Calculated properties

Within optB88-vdW//rev-vdW-DF2, the reaction RuCp2* + H* → Ru(Cp)* + CpH* on Ru(0001) precovered with 7.5 H per nm² (slab cell with a surface area of 1.59 nm²) (remark: the same calculation in rev-vdW-DF2 missed its lab check on clean surfaces' barriers; the path may rise further; only an estimate, as no saddle converged) is found to have an E$_{a}$ relative to separately adsorbed reactants of 1.99 eV. Within r²SCAN+rVV10//rev-vdW-DF2, the step in which adsorbed CH$_{2}$C(O)CHC(CH)O and adsorbed O react to give adsorbed CH$_{2}$C(O)CHC(C)O and adsorbed OH on Mo(111) (remark: the same calculation in rev-vdW-DF2 missed its lab check) is found to have an E$_{a}$ relative to separately adsorbed reactants of 1.07 eV. Within r²SCAN+rVV10//rev-vdW-DF2, the step in which adsorbed CH$_{2}$CH and adsorbed O react to give adsorbed CH$_{2}$C and adsorbed OH on Rh(111) (remark: the same calculation in rev-vdW-DF2 missed its lab check; the slab's lower magnetic state isn't used) is found to have an E$_{a}$ relative to separately adsorbed reactants of 1.20 eV.